First-principles data

| Crystal | Space group | System | Theory | Result |
|---|---|---|---|---|
| tetragonal strontium lanthanum titanium oxide SrLaTiO₄ | I4mm | double counting: following, bands: r2scan, kelvin: 600 | r2SCAN+DMFT at 600 K | sensitivity of the electrical resistivity to a factor-of-ten decrease in the assumed scattering rate 57 % |
| monoclinic nickel oxide Ni₁₄O₁₅ | C2/m | double counting: following, bands: r2scan, kelvin: 600 | r2SCAN+DMFT at 600 K | sensitivity of the electrical resistivity to a factor-of-ten decrease in the assumed scattering rate 8 %; electronic thermal conductivity κ_e in the paramagnetic state at 600 K from DMFT 2.2 W m-1 K-1 |